Compound; Symmetry; Method; Result
NaLaRu2O8; P1; r2SCAN; "number of 2p electrons per oxygen atom in filled states 4.7; DOS-weighted average of E − E_VBM over occupied O 2p states -3.53 eV"
Sc4SiN2S; P-6m2; r2SCAN; "number of 3d electrons per scandium atom in filled states 1.7; normalized first moment of the occupied Sc 3d projected density of states about EF -3.15 eV; number of 3p electrons per silicon atom in filled states 3.0; normalized first moment of the occupied Si 3p projected density of states about EF -2.51 eV; number of 2p electrons per nitrogen atom in filled states 4.2; normalized first moment of the occupied N 2p projected density of states about EF -4.23 eV"
CaGe3S4; No. 6; r2SCAN+rVV10; "number of 4s electrons per germanium atom in filled states 1.8; DOS-weighted average of E − E_VBM over occupied Ge 4s states -7.16 eV; number of 4p electrons per germanium atom in filled states 2.0; number of 3p electrons per sulfur atom in filled states 4.7; DOS-weighted average of E − E_VBM over occupied S 3p states -3.42 eV"
TbNiGa; No. 62; r2SCAN; "number of 4p electrons per gallium atom in filled states 2.4; normalized first moment of the occupied Ga 4p projected density of states about EF -2.42 eV"
Sc2OsGa; No. 123; r2SCAN; "number of 3d electrons per scandium atom in filled states 1.9; normalized first moment of the occupied Sc 3d projected density of states about EF -2.06 eV; number of 5d electrons per osmium atom in filled states 7.1; normalized first moment of the occupied Os 5d projected density of states about EF -2.13 eV; number of 4s electrons per gallium atom in filled states 1.2; normalized first moment of the occupied Ga 4s projected density of states about EF -6.52 eV"
C8H11NO3S2; No. 2; r2SCAN+rVV10; "number of 2p electrons per nitrogen atom in filled states 2.8; DOS-weighted average of E − E_VBM over occupied N 2p states -7.18 eV; number of 3p electrons per sulfur atom in filled states 4.0; DOS-weighted average of E − E_VBM over occupied S 3p states -2.88 eV"
EuMg2Al2N4; No. 8; r2SCAN; "number of 5d electrons per europium atom in filled states 1.1; DOS-weighted average of E − E_VBM over occupied Eu 5d states -4.69 eV; number of 4f electrons per europium atom in filled states 6.9; DOS-weighted average of E − E_VBM over occupied Eu 4f states -0.21 eV; number of 3p electrons per aluminum atom in filled states 0.9; DOS-weighted average of E − E_VBM over occupied Al 3p states -5.63 eV"
Mn2PdCuN; No. 123; r2SCAN; "number of 2p electrons per nitrogen atom in filled states 4.5; normalized first moment of the occupied N 2p projected density of states about EF -6.13 eV"
YRh4Bi; F-43m; r2SCAN; "number of 4d electrons per yttrium atom in filled states 2.1; normalized first moment of the occupied Y 4d projected density of states about EF -2.82 eV; number of 4d electrons per rhodium atom in filled states 8.3; normalized first moment of the occupied Rh 4d projected density of states about EF -2.49 eV; number of 6s electrons per bismuth atom in filled states 1.7; normalized first moment of the occupied Bi 6s projected density of states about EF -11.40 eV"
Ca3Ni2Cu2Sb4; No. 164; r2SCAN; "number of 3d electrons per nickel atom in filled states 8.9; normalized first moment of the occupied Ni 3d projected density of states about EF -1.73 eV; number of 3d electrons per copper atom in filled states 9.8; normalized first moment of the occupied Cu 3d projected density of states about EF -3.17 eV; number of 5s electrons per antimony atom in filled states 1.7; normalized first moment of the occupied Sb 5s projected density of states about EF -9.79 eV"
Ba2ZnAl5; No. 63; r2SCAN; "number of 5p electrons per barium atom in filled states 5.9; normalized first moment of the occupied Ba 5p projected density of states about EF -13.60 eV; number of 3d electrons per zinc atom in filled states 10; normalized first moment of the occupied Zn 3d projected density of states about EF -7.40 eV; number of 3p electrons per aluminum atom in filled states 2.5; normalized first moment of the occupied Al 3p projected density of states about EF -2.70 eV"
Sm3Rh; Pnma; r2SCAN; "number of 5d electrons per samarium atom in filled states 2.1; normalized first moment of the occupied Sm 5d projected density of states about EF -1.53 eV; number of 4d electrons per rhodium atom in filled states 8.4; normalized first moment of the occupied Rh 4d projected density of states about EF -2.65 eV"
C10H6CdN10O6; C2/c; r2SCAN+rVV10; "number of 4d electrons per cadmium atom in filled states 10; DOS-weighted average of E − E_VBM over occupied Cd 4d states -6.49 eV; number of 2p electrons per carbon atom in filled states 2.5; DOS-weighted average of E − E_VBM over occupied C 2p states -5.79 eV; number of 2p electrons per oxygen atom in filled states 4.5; DOS-weighted average of E − E_VBM over occupied O 2p states -3.18 eV"
Eu2AmMoO6; No. 2; r2SCAN+U; "number of 5d electrons per europium atom in filled states 0.9; normalized first moment of the occupied Eu 5d projected density of states about EF -4.56 eV; number of 4f electrons per europium atom in filled states 6.6; normalized first moment of the occupied Eu 4f projected density of states about EF -0.53 eV; number of 6d electrons per americium atom in filled states 1.3; normalized first moment of the occupied Am 6d projected density of states about EF -4.89 eV"
Ba6Bi4O; No. 128; r2SCAN+rVV10; "number of 2p electrons per oxygen atom in filled states 5.3; DOS-weighted average of E − E_VBM over occupied O 2p states -3.31 eV"
LaZnFeTiO6; Pc; r2SCAN+U; "number of 5d electrons per lanthanum atom in filled states 1.2; DOS-weighted average of E − E_VBM over occupied La 5d states -2.99 eV; number of 4f electrons per lanthanum atom in filled states 0.2; DOS-weighted average of E − E_VBM over occupied La 4f states -1.95 eV; number of 3d electrons per zinc atom in filled states 9.9; DOS-weighted average of E − E_VBM over occupied Zn 3d states -4.84 eV"
Sc2IrGe3; No. 8; r2SCAN; "number of 3d electrons per scandium atom in filled states 1.9; normalized first moment of the occupied Sc 3d projected density of states about EF -2.12 eV; number of 5d electrons per iridium atom in filled states 8.1; normalized first moment of the occupied Ir 5d projected density of states about EF -3.30 eV; number of 4s electrons per germanium atom in filled states 1.4; normalized first moment of the occupied Ge 4s projected density of states about EF -9.15 eV"
Sc3PtAl3Si2; No. 189; r2SCAN; "number of 3d electrons per scandium atom in filled states 1.9; normalized first moment of the occupied Sc 3d projected density of states about EF -2.47 eV; number of 5d electrons per platinum atom in filled states 9.0; normalized first moment of the occupied Pt 5d projected density of states about EF -4.81 eV; number of 3p electrons per aluminum atom in filled states 2.3; normalized first moment of the occupied Al 3p projected density of states about EF -4.29 eV"
Hf5MnFe4; P4/mmm; r2SCAN; "number of 5d electrons per hafnium atom in filled states 3.2; normalized first moment of the occupied Hf 5d projected density of states about EF -2.28 eV; number of 3d electrons per manganese atom in filled states 5.7; normalized first moment of the occupied Mn 3d projected density of states about EF -2.29 eV; number of 3d electrons per iron atom in filled states 6.9; normalized first moment of the occupied Fe 3d projected density of states about EF -1.58 eV"
YbIn2Se4; No. 66; r2SCAN+rVV10; "number of 5d electrons per ytterbium atom in filled states 1.4; number of 4f electrons per ytterbium atom in filled states 13.9; DOS-weighted average of E − E_VBM over occupied Yb 4f states -0.05 eV; number of 5s electrons per indium atom in filled states 1.0; DOS-weighted average of E − E_VBM over occupied In 5s states -7.11 eV; number of 5p electrons per indium atom in filled states 1.5"
CuGa2Te4; P-42m; r2SCAN+rVV10; "number of 3d electrons per copper atom in filled states 9.8; normalized first moment of the occupied Cu 3d projected density of states about EF -2.39 eV; number of 4s electrons per gallium atom in filled states 1.2; normalized first moment of the occupied Ga 4s projected density of states about EF -7.08 eV; number of 4p electrons per gallium atom in filled states 1.9; number of 5s electrons per tellurium atom in filled states 1.7"
Nd2SiO5; P21/c; r2SCAN; "number of 5d electrons per neodymium atom in filled states 1.2; DOS-weighted average of E − E_VBM over occupied Nd 5d states -2.26 eV; number of 3p electrons per silicon atom in filled states 0.9; DOS-weighted average of E − E_VBM over occupied Si 3p states -3.73 eV; number of 2p electrons per oxygen atom in filled states 5.0; DOS-weighted average of E − E_VBM over occupied O 2p states -1.90 eV"
Y3PdPt2InSn2; No. 38; r2SCAN; "number of 4d electrons per yttrium atom in filled states 2.1; normalized first moment of the occupied Y 4d projected density of states about EF -2.67 eV; number of 4d electrons per palladium atom in filled states 9.3; normalized first moment of the occupied Pd 4d projected density of states about EF -3.73 eV; number of 5d electrons per platinum atom in filled states 9.0; normalized first moment of the occupied Pt 5d projected density of states about EF -3.51 eV"
Ca2Ir2Sn3; No. 12; r2SCAN; "number of 5d electrons per iridium atom in filled states 8.4; normalized first moment of the occupied Ir 5d projected density of states about EF -2.67 eV; number of 5s electrons per tin atom in filled states 1.5; normalized first moment of the occupied Sn 5s projected density of states about EF -7.99 eV; number of 5p electrons per tin atom in filled states 2.9; normalized first moment of the occupied Sn 5p projected density of states about EF -3.55 eV"
Y2AgAl; No. 225; r2SCAN; "number of 4d electrons per yttrium atom in filled states 2.1; normalized first moment of the occupied Y 4d projected density of states about EF -1.96 eV; number of 4d electrons per silver atom in filled states 9.7; normalized first moment of the occupied Ag 4d projected density of states about EF -5.13 eV; number of 3p electrons per aluminum atom in filled states 2.7; normalized first moment of the occupied Al 3p projected density of states about EF -1.68 eV"
Sr3Fe2Cu2As4; No. 13; r2SCAN; "number of 4p electrons per arsenic atom in filled states 4.6; normalized first moment of the occupied As 4p projected density of states about EF -3.03 eV"
SrMgAl; Pnma; r2SCAN; "number of 3p electrons per aluminum atom in filled states 3.5; normalized first moment of the occupied Al 3p projected density of states about EF -1.23 eV"
Ti3CTe3; P21/m; r2SCAN; "number of 5p electrons per tellurium atom in filled states 4.4; normalized first moment of the occupied Te 5p projected density of states about EF -2.99 eV"
Ba5Dy8Zn4O21; No. 87; r2SCAN; "number of 5p electrons per barium atom in filled states 5.9; DOS-weighted average of E − E_VBM over occupied Ba 5p states -11.12 eV; number of 5d electrons per dysprosium atom in filled states 1.3; DOS-weighted average of E − E_VBM over occupied Dy 5d states -2.71 eV; number of 3d electrons per zinc atom in filled states 9.9; DOS-weighted average of E − E_VBM over occupied Zn 3d states -4.91 eV"
Y4Pt2Zn; No. 166; r2SCAN; "number of 4d electrons per yttrium atom in filled states 2.1; normalized first moment of the occupied Y 4d projected density of states about EF -2.24 eV; number of 5d electrons per platinum atom in filled states 9.0; normalized first moment of the occupied Pt 5d projected density of states about EF -3.70 eV; number of 3d electrons per zinc atom in filled states 9.9; normalized first moment of the occupied Zn 3d projected density of states about EF -7.40 eV"
Ti6NbSb; No. 38; r2SCAN; "number of 3d electrons per titanium atom in filled states 2.9; normalized first moment of the occupied Ti 3d projected density of states about EF -1.21 eV; number of 4d electrons per niobium atom in filled states 4.6; normalized first moment of the occupied Nb 4d projected density of states about EF -1.40 eV; number of 5s electrons per antimony atom in filled states 1.5; normalized first moment of the occupied Sb 5s projected density of states about EF -10.59 eV"
Sb4As3; No. 166; r2SCAN+rVV10; "number of 4p electrons per arsenic atom in filled states 3.4; normalized first moment of the occupied As 4p projected density of states about EF -3.72 eV"